Simulation summary

We ran r2SCAN on r2SCAN+rVV10 geometries on the adsorbed product of the step O-Ta(NtBu)(NEt2)2* + H2O → O-Ta(NtBu)(NEt2)(OH)* + HNEt2 (earlier: Ta(NtBu)(NEt2)3 binds at O-H and loses NEt2 as HNEt2) on amorphous Ta2O5 with 4.7 OH per nm² (coverage 0.79 per nm²) (remark: one small patch, and a learned potential made the glass; the surface is metastable, as it has a lower form; the product may have lower forms) and found that its E<sub>vac</sub>(with adsorbate) − E<sub>vac</sub>(without adsorbate) is -0.16 eV.
When the Au adatom on freestanding monolayer 2H-WSe<sub>2</sub> under 4% biaxial tensile strain is calculated with r2SCAN+rVV10 (remark: such values missed their lab check), the (+/0) charge transition level above the VBM is 0.07 eV, the (+/0) charge transition level below the CBM is 1.05 eV, the (+1/0) charge transition level relative to the vacuum level is -5.34 eV, the (0/−) charge transition level above the VBM is 1.35 eV, the (0/−) charge transition level below the CBM is -0.23 eV and the (0/-1) charge transition level relative to the vacuum level is -4.06 eV.
When a surface Ir atom (bonded to 9 Ir, and to F of the adsorbate; level with the adsorbate-free surface's top heavy atom; Ir-Ir 2.69 to 2.75 Å, Ir-adsorbate F 1.94 Å) beside the adsorbed product of the step WF6 → WF5* + F* on clean (111) surface of iridium (coverage 0.98 per nm²) is calculated with RPBE ΔSCF on r2SCAN+rVV10 geometries (remark: its lab check passed, but had no case like this; the product may have lower forms), the Ir 4f7/2 binding energy (referenced to the Fermi level, calibrated to one measured line) is 60.95 eV and the XPS chemical shift of Ir 4f7/2 from the substrate component is 0.14 eV.
When a substrate-free ZrO<sub>2</sub> film with a thickness of 8 cation layers, cut parallel to the (011) plane of the polar Pca21 crystal (polar axis c, with 1 NH3 taken up on each face per 38 Å² cell) is calculated with one-shot HSE06 on r2SCAN+rVV10 orbitals and geometries (remark: not checked against measurements; includes the effect of the field from its faces' net charge; the bare film is only metastable; it may have no barrier to the lower form; only metastable), the average adsorption energy E<sub>ads</sub> per NH<sub>3</sub> molecule, referenced to the clean slab (negative if favourable) is -1.076 eV.
When the band of the skeletal bend at CH bonded to two C, Pt and Ru (the lower in wavenumber of 2 such; one mode per cell) at the reacting site after the step Pt(MeCp)Me3 → C9H15Pt* + H* (Pt(MeCp)Me3 dissociates at a C-H bond of the ring's methyl) on clean (0001) surface of ruthenium (1.0 nm² cell) is calculated with DFT (PBEsol) (remark: not checked against measurements; the product may have lower forms), the out-of-plane IR intensity per cell is 0.0 km/mol.
When the gas-phase protolysis RuH2(O)F2 + H2 → RuH3(O)F + HF is calculated with r2SCAN-D4//ωB97X-D3(BJ) (remark: the same calculation in ωB97M-V missed its lab check on transition metals' reaction enthalpies; a species has a lower, rearranged form), the Δ<sub>r</sub>H(298 K) is -20.2 kJ mol⁻¹.
When gas-phase ligand exchange between SiF<sub>4</sub> and SiCl<sub>4</sub> to form SiClF<sub>3</sub> and SiCl<sub>3</sub>F is calculated with PBE0-D3(BJ)//ωB97X-D3(BJ) (remark: not checked against measurements), the Δ<sub>r</sub>H(298 K) is 4.7 kJ mol⁻¹.
When aqueous-phase scission of the aluminum–phosphorus bond in Al(OH)<sub>2</sub>(H<sub>2</sub>O)-PH<sub>2</sub> (a molecular model for AlP) by HCl (3 further explicit waters, etchant at 1 mol/L, its parts already together, a path on which the metal first binds the new group) is calculated with ωB97M-V/C-PCM//B3LYP-D4 (remark: this method missed its lab check; in ωB97M-V/SMD it lies below a neighboring minimum, so is no barrier from that side; includes the metal's uptake of water; the metal may hold too few waters), the G(TS3, Al-P breaking) − ΣG(isolated reactants) at 25 °C is -87.5 kJ mol⁻¹.
When bulk InSb (F-43m) in which 6.25% of the indium sites are occupied by magnesium (impurity density 9.0×10²⁰ cm⁻³) (periodic array of neutral dopants, at the undoped r2SCAN+rVV10 lattice, no spin-orbit coupling) is calculated with TASK on r2SCAN geometries (remark: the same calculation in HSE06 missed its lab check), the computed energy gap change due to doping, between the band edges of host character is 0.188 eV.
We ran rev-vdW-DF2 on an ordered monolayer of the phosphonic acid C12H27O3P (R-PO(OH)2 → RPO3H* + H*, R = dodecyl, H* on a surface anion) on unmodified AlN (10-10) surface (4.32 molecules per nm², 2 per cell) (remark: this kind of calculation missed its lab check; such changes were mostly too negative; protons moved, so the layer isn't quite the equation's product; the molecules pull a cation off the surface, and may etch it) and found that its Φ<sub>coated</sub> − Φ<sub>uncoated</sub> (step in E<sub>vac</sub> at zero band bending) is -0.78 eV.
We ran PBE0-D3(BJ)//ωB97X-D3(BJ) on the gas-phase dissociative ionization e⁻ + V(O)Et3 → VEt3 + O⁺ + 2 e⁻ (remark: not checked against measurements) and found that its thermochemical threshold E<sub>th</sub>(0 K) is 20.08 eV.
We ran ωB97X-D3(BJ) on the gas-phase reaction of the iridium amidinate complex Ir(Me-amd)(CO)<sub>2</sub> with NH<sub>2</sub> to form Ir(CH<sub>3</sub>NC(CH<sub>3</sub>)NCH<sub>2</sub>)(CO)<sub>2</sub> and NH<sub>3</sub> (Me-amd: N,N'-dimethylacetamidinate) and found that its q<sub>Hirshfeld</sub>(Ir) in product 1 is 0.03 e, its interatomic distance R(N-H) of the newly created bond in the second product is 1.01 Å, its second-product Mayer bond order for the newly created N–H bond is 1.00 and its Hirshfeld charge on N in the second product is -0.33 e.
When a free-standing [100] nanowire (d = 0.79 nm) of rhodium monosilicide (Pnma, no. 62) (20 atoms per repeat, as Rh10Si10, in a competing spin state with moments of up to 0.13 μB that sum to 0.24 μB) is calculated with r2SCAN meta-GGA (remark: partly reconstructed from the ideal cut), the ΔE per 20-atom cell with respect to the non-spin-polarized state is 0.004 eV.
We ran r2SCAN on HSE06 geometries on the N<sub>O</sub>–Ti<sub>Hf</sub> pair in zircon-type hafnium(IV) silicate (charge 0, spin 1/2, about Cs symmetry, nucleus: Ti with 7 O at 2.01 to 2.27 Å and 1 N at 2.06 Å, part of the defect, 2.06 Å from the atom with the most spin) (remark: not checked against measurements) and found that its ⁴⁷Ti QCC is 37.3 MHz.
We ran r2SCAN+rVV10 + transition-state theory with a kT/h prefactor on a vacant oxygen site near the boundary between (001)-oriented SnO and its amorphous Al<sub>2</sub>O<sub>3</sub> overlayer (2.7 Å into the amorphous Al2O3 from interface 1, total charge +1, reaction: H in the O vacancy → the vacancy + H on a nearby anion) (remark: one path at one site in one model; not checked against measurements) and found that its lg(k<sub>f</sub>/s⁻¹), ZPE-corrected, at 125 °C is -15.1 and its lg(k<sub>f</sub>/s⁻¹), ZPE-corrected, at 400 °C is -3.4.
We ran RPBE on r2SCAN+rVV10 geometries on a shorted capacitor of wurtzite Al0.67Sc0.33N (0001) on Pt(111) and under W-ended WN(0001) (8 cation planes thick, ordered alloy with zigzag chains of the rarer cation, fcc Pt and NiAs-type WN strained to fit the film, abrupt single-domain model) (remark: not checked against measurements) and found that its Φ<sub>Bn</sub>(P↑) − Φ<sub>Bn</sub>(P↓), averaged over both interfaces is 0.14 eV and its E<sub>up</sub> − E<sub>down</sub> per unit area is 1.97 J/m2.